Computed values

At the r2SCAN level, tetragonal ordered NaBeAs0.25P0.75 in I4mm (at p = 6 GPa) shows a volume of 15 Å^3/atom. At the HSE06 level, TiCuAg in I4mm shows a volume of 15 Å^3/atom. At the LDA level, Nb4B2SnTe in P-6m2 shows a volume of 16 Å^3/atom. At the SOGGA11 level, tetragonal HfTe in I4_1md shows a volume of 24 Å^3/atom.